According to DFT (PBEsol), RhPt3 (Pm-3m) has an atomic volume of 15 A^3/atom. At the SCAN+rVV10 level, ordered In$_{0.25}$Ga$_{0.25}$Al$_{0.5}$P (I$\bar{4}$, tetragonal) shows a computed lowest direct band-gap energy E$_{dir}$ of 1.944 eV. According to r²SCAN+D3(BJ), GaB$_3$N$_2$Sb$_2$ (Imm2, orthorhombic) has a theoretical density of 4.704 g cm⁻³, a mean nearest-neighbour (NN) spacing of 1.969 Å, a unit cell dimension a of 2.902 Å, a unit-cell edge length b of 18.76 Å, a unit-cell edge length c of 4.845 Å and a mean bond length between the Sb site and its 3 nearest neighbours of 2.428 Å. According to r2SCAN meta-GGA, BeZn$_3$S$_2$Se$_2$ (Pm, monoclinic) has a lowest zone-centre optic mode frequency (negative when imaginary) of 58.37 cm-1. At the PET-OMat-S (machine-learned potential) level, ErCu4Zn (F-43m) (remark: without LO-TO splitting) shows a top zone-centre optical mode of 297 cm-1. At the optB88-vdW level, GeS2 (P3121) shows a lowest zone-centre optic mode frequency (negative when imaginary) of 56.31 cm-1. At the r²SCAN+rVV10 level, Pb$_2$NbO$_4$ (I4/mmm, tetragonal) shows a density of states N(E) averaged over approximately E$_F$ ± 0.2 eV of 0.396 states/eV per atom. According to DFT (PBEsol), Ni$_2$CuIn (P4/mmm, tetragonal) has a lowest zone-centre optic mode frequency (negative when imaginary) of 125.9 cm-1, a phonon contribution to the basal-plane electrical resistivity at 300 K of 10.06 micro-ohm cm, a 300 K lattice-scattering resistivity along c of 4.923 micro-ohm cm, an electron-phonon coupling constant λ of 0.118 and an electron MFP at 300 K of 21.86 nm. According to r2SCAN meta-GGA, rhombohedral elemental bismuth (ε$_{biax}$ = -1.6% in the (11$\bar{2}$0) plane) has an out-of-plane strain ε$_⊥$ for the (11$\bar{2}$0) orientation of 1.105 %. At the HSE06 hybrid DFT level, PdAg$_3$Zn$_4$ (P4/mmm, tetragonal) shows a lowest zone-centre optic mode frequency (negative when imaginary) of 60.93 cm-1. At the DFT (PBEsol) level, SrZnPdGe2 (I-4m2) shows an atomic volume of 19 A^3/atom. At the DFT (PBEsol) level, B$_7$N$_4$P$_3$ (I$\bar{4}$m2, tetragonal) (at 3 GPa) shows a lowest zone-centre optic mode frequency (negative when imaginary) of 187.2 cm-1, a directionally averaged lattice thermal conductivity κ$_L$ at 300 K of 126.4 W/m·K, a lattice contribution to the thermal conductivity normal to the c axis at 300 K of 154.0 W/m·K and a directionally averaged lattice thermal conductivity at 300 K without isotope scattering of 137.4 W/m·K. At the HSE06 hybrid DFT level, HfTa$_2$Nb$_3$C$_6$ (P4/mmm, tetragonal) shows an enthalpy of formation of -0.8 eV/atom. According to MACE-MPA-0 (machine-learned potential), CuPSe (Pmn2$_1$, orthorhombic) has an atomic volume of 18 A^3/atom. At the r²SCAN0 level, Sn$_7$S$_2$Se$_2$Te$_3$ (C2/m, monoclinic) (remark: doubtful: the k-mesh, or the interpolation on it, may be too coarse) shows a computed electronic band gap of 0.6 eV. At the HSE06 hybrid DFT level, Cd5ZnSSe5 (R3) (+1% biaxial strain in the (0001) plane, other dimensions held) shows a computed electronic band gap of 1.7 eV.